crystal & case & theory & remark & result \\
\hline
GaEt3 adsorbed on bare TiN(100) & coverage 0.86 per nm², intact & r2SCAN+rVV10 & - & sum of the net atomic Bader charges over the adsorbate -0.18 e; ΔΦ 0.12 eV \\
CCHCH2CC_ads on ruthenium (0001) & - & rev-vdW-DF2 & - & Bader net charge Q_ads -1.08 e; Δφ on adsorption at 1.02 nm² per adsorbate -0.50 eV; highest harmonic wavenumber of the adsorbate 3017 cm-1 \\
CH2F2 adsorbed on the clean α-Al2O3(0001) surface & associative (non-dissociative) adsorption at 0.73 nm⁻² & r2SCAN+rVV10 & - & sum of the net atomic Bader charges over the adsorbate -0.02 e; vacuum level shift upon adsorption -0.11 eV \\
cyclo[CH2CH2CH2CH2CH2CH] adsorbed on W(110) & - & rev-vdW-DF2 & - & Bader net charge Q_ads -0.45 e; Δφ on adsorption at 1.14 nm² per adsorbate -0.75 eV; highest harmonic wavenumber of the adsorbate 2972 cm-1 \\
NiF adsorbed on Ni/Si-terminated NiSi(111) & - & rev-vdW-DF2 & a bond is so stretched that an adsorbate may be little more than its pieces; some starts fell apart, so it may be short-lived & Bader net charge Q_ads -0.99 e; Δφ on adsorption at 1.16 nm² per adsorbate 0.17 eV; highest harmonic wavenumber of the adsorbate 502 cm-1 \\
H2 adsorbate on clean α-quartz SiO2(0001), siloxane-terminated & associative (non-dissociative) adsorption at 0.70 nm⁻² & r2SCAN+rVV10 & - & sum of the net atomic Bader charges over the adsorbate 0.00 e; vacuum level shift upon adsorption 0.01 eV \\
atomic H adsorbed on fluorinated anatase TiO2(101), with 5.2 terminal F and 5.2 bridging F per nm² & coverage of 0.86 × 10¹⁴ cm⁻² & r2SCAN+rVV10 & a self-trapped state could be lower; the gap nearly closes, so it's sensitive to the cell and method & sum of the net atomic Bader charges over the adsorbate 0.64 e; vacuum level shift upon adsorption -0.31 eV; absolute Hirshfeld spin moment of the adsorbate 0.00 μB \\
cyclo-CH2CH2CHCHCH adsorbed on Rh(211) & - & rev-vdW-DF2 & - & Bader net charge Q_ads -0.05 e; Δφ on adsorption at 1.07 nm² per adsorbate -0.71 eV; highest harmonic wavenumber of the adsorbate 3094 cm-1 \\
SiOH bound to the silicon-terminated (10-11) face of hexagonal-phase MoSi2 & - & rev-vdW-DF2 & - & Bader net charge Q_ads 0.05 e; Δφ on adsorption at 1.07 nm² per adsorbate -0.21 eV; highest harmonic wavenumber of the adsorbate 3677 cm-1 \\
GaMe3 adsorbed on Si(111), with one Cl on each top Si atom & associative (non-dissociative) adsorption at 0.87 nm⁻² & r2SCAN+rVV10 & - & sum of the net atomic Bader charges over the adsorbate 0.01 e; vacuum level shift upon adsorption 0.03 eV \\
cyclo-C(CH3)(O)CHCHCHCHCH adsorbed on Mo(110) & - & rev-vdW-DF2 & - & Bader net charge Q_ads -1.63 e; Δφ on adsorption at 1.12 nm² per adsorbate -0.77 eV; highest harmonic wavenumber of the adsorbate 3052 cm-1 \\
CH2C on Si-terminated NiSi2(111) & - & rev-vdW-DF2 & - & Bader net charge Q_ads -1.83 e; Δφ on adsorption at 1.15 nm² per adsorbate -0.13 eV; highest harmonic wavenumber of the adsorbate 2992 cm-1 \\
CF3_ads on iridium (111) & - & rev-vdW-DF2 & - & Bader net charge Q_ads -0.33 e; Δφ on adsorption at 1.03 nm² per adsorbate 0.37 eV; highest harmonic wavenumber of the adsorbate 980 cm-1 \\
SiCl4 adsorbed on hydroxylated bixbyite Y2O3(111), with 3.1 bridging OH per nm² & coverage 0.52 per nm², intact & r2SCAN+rVV10 & at best metastable, as a reacted form is lower in r2SCAN+rVV10 & sum of the net atomic Bader charges over the adsorbate -0.06 e; vacuum level shift upon adsorption 1.04 eV \\
HF on GaN(0001) with 0.75 Cl per top Ga atom & associative (non-dissociative) adsorption at 0.95 nm⁻² & r2SCAN+rVV10 & distant slab atoms move, so it may depend on the cell's size; the slab has an unscreened polarization field & sum of the net atomic Bader charges over the adsorbate -0.08 e; vacuum level shift upon adsorption 0.14 eV \\
AlMe2Cl on the (110) face of bare RuAl & associative (non-dissociative) adsorption at 1.00 nm⁻² & r2SCAN+rVV10 & at best metastable, as a reacted form is lower in r2SCAN+rVV10 & sum of the net atomic Bader charges over the adsorbate 0.16 e; ΔΦ -0.16 eV \\
H2* on Al/Ni-terminated NiAl(110) precovered with 7.5 Cl*/nm² & 0.94 nm² surface supercell & rev-vdW-DF2 & - & Bader net charge Q_ads -0.05 e; Δφ on adsorption -0.10 eV; highest harmonic wavenumber of the adsorbate 2603 cm-1 \\
SiClN(CH3)2* on mixed Ru/Si-terminated RuSi(110) (CsCl structure) & - & rev-vdW-DF2 & - & Bader net charge Q_ads 0.02 e; Δφ on adsorption at 0.97 nm² per adsorbate -0.65 eV; highest harmonic wavenumber of the adsorbate 3026 cm-1 \\
Sc(Me-amd)Cp adsorbed on Al/Sc-terminated Al3Sc(111) & Me-amd: N,N'-dimethylacetamidinate & rev-vdW-DF2 & - & Bader net charge Q_ads 0.27 e; Δφ on adsorption at 2.03 nm² per adsorbate -0.63 eV; highest harmonic wavenumber of the adsorbate 3141 cm-1 \\
EtSH adsorbed on Si0.5Ge0.5(100)-(2×1), with one H on each dimer atom & associative (non-dissociative) adsorption at 0.82 nm⁻² & r2SCAN+rVV10 & one random arrangement of the alloy & sum of the net atomic Bader charges over the adsorbate 0.00 e; vacuum level shift upon adsorption -0.33 eV \\
CH3CH2CH2CH adsorbed on Si-terminated tetragonal WSi2(112) & - & rev-vdW-DF2 & - & Bader net charge Q_ads -1.15 e; Δφ on adsorption at 1.24 nm² per adsorbate -0.33 eV; highest harmonic wavenumber of the adsorbate 3009 cm-1 \\
CH3N(CH)CH(ads) on RhAl(110) with Al/Rh termination & - & rev-vdW-DF2 & - & Bader net charge Q_ads -0.68 e; Δφ on adsorption at 1.01 nm² per adsorbate -1.06 eV; highest harmonic wavenumber of the adsorbate 3054 cm-1 \\
NH2* on Si-terminated TiSi2(021) (C49 phase, cell with a < c < b) & - & rev-vdW-DF2 & - & Bader net charge Q_ads -0.71 e; Δφ on adsorption at 1.36 nm² per adsorbate -0.37 eV; highest harmonic wavenumber of the adsorbate 3431 cm-1 \\
O atom adsorbed on bare ZrN(100) & coverage of 0.73 × 10¹⁴ cm⁻² & r2SCAN+rVV10 & the program warned about an electronic state; a bond of the surface opens & sum of the net atomic Bader charges over the adsorbate -1.14 e; ΔΦ 0.78 eV; absolute Hirshfeld spin moment of the adsorbate 0.00 μB \\
CH2CHCH on Si-terminated Mo5Si3(110) & - & rev-vdW-DF2 & - & Bader net charge Q_ads -1.41 e; Δφ on adsorption at 1.01 nm² per adsorbate -0.53 eV; highest harmonic wavenumber of the adsorbate 3040 cm-1 \\
CH4 adsorbed on an amorphous Si2N2O surface terminated with 1.7 NH2, 3.4 OH and 3.4 NH groups per nm² & associative (non-dissociative) adsorption at 0.85 nm⁻² & r2SCAN+rVV10 & one small patch, and a learned potential made the glass; the surface is metastable, as it has a lower form & sum of the net atomic Bader charges over the adsorbate 0.00 e; vacuum level shift upon adsorption -0.02 eV \\
Hf(OEt)4 adsorbed on bare β-Mo2N(001) & associative (non-dissociative) adsorption at 0.69 nm⁻² & r2SCAN+rVV10 & the surface is metastable, as it has a lower form & sum of the net atomic Bader charges over the adsorbate -0.70 e; ΔΦ -1.07 eV \\